Simulation summary

r²SCAN+rVV10 gives ordered Cs₀.₅Rb₀.₅ScS₂ [Pm] an excess enthalpy over a mechanical mixture of R3m CsScS₂ and R3m RbScS₂ of 5.639 meV per atom.